Simulation summary

| compound | symmetry | case | method | remark | surface energy [J/m²] |
|---|---|---|---|---|---|
| YRbBr4 | C2/c, No. 15 | (130)-oriented surface | r²SCAN+rVV10 | perhaps lowered by a distortion | 0.13 |
| Al2SrO4 | P21/c, No. 14 | (100)-oriented surface | r2SCAN | - | 1.28 |
| Bi2MnEr6 | P-62m, No. 189 | (11-20)-oriented surface | r2SCAN | - | 0.96 |
| TlBi2Te4 | R-3m | (10-11) surface | r²SCAN+rVV10 | - | 0.29 |
| PdCu2Te6 | P21/c, No. 14 | (101)-oriented surface | r²SCAN+rVV10 | - | 0.38 |
| Bi24NbSb7S48 | P1 | (010) surface | r²SCAN+rVV10 | may be polar | 0.33 |
| Pt2BaS3 | P41212, No. 92 | (103)-oriented surface | r2SCAN | - | 0.85 |
| Ti2MoZn | P4/mmm | (102) surface | r2SCAN | - | 2.16 |